r2SCAN+rVV10 on rescaled r2SCAN geometries predicts that H bound to the C vacancy in niobium carbide NbC (Fm-3m) (remark: not checked against measurements) has a log10 of the vacancy concentration per host atom required to trap 50% of the H at 100 °C of -29.0, a log10 of the vacancy concentration per host atom required to trap 50% of the H at 400 °C of -16.1 and a log10 of the vacancy concentration per host atom required to trap 50% of the H at 800 °C of -10.1.

RPBE on rescaled r2SCAN geometries gives H bound to the Ru vacancy in ruthenium oxide RuO₂ (P4₂/mnm) (remark: not checked against measurements; run without spin, though r2SCAN would give the crystal moments; it has a very soft mode at the vacancy, so its vibrations are rough) a log10 of the vacancy concentration per host atom required to trap 50% of the H at 100 °C of -15.3, a log10 of the vacancy concentration per host atom required to trap 50% of the H at 400 °C of -8.9 and a log10 of the vacancy concentration per host atom required to trap 50% of the H at 800 °C of -6.0.

PBEsol on rescaled r2SCAN geometries gives H trapped at a vacancy of Ti in TiAl (P4/mmm) (remark: not checked against measurements; run without spin, though r2SCAN would give the crystal moments) a log10 of the vacancy concentration per host atom required to trap 50% of the H at 100 °C of -3.6, a log10 of the vacancy concentration per host atom required to trap 50% of the H at 400 °C of -2.4 and a log10 of the vacancy concentration per host atom required to trap 50% of the H at 800 °C of -1.8.

PBEsol on rescaled r2SCAN geometries gives H bound to the Ti vacancy in titanium silicide TiSi₂ (Fddd) (remark: not checked against measurements) a log10 of the vacancy concentration per host atom required to trap 50% of the H at 100 °C of -3.9, a log10 of the vacancy concentration per host atom required to trap 50% of the H at 400 °C of -2.4 and a log10 of the vacancy concentration per host atom required to trap 50% of the H at 800 °C of -1.7.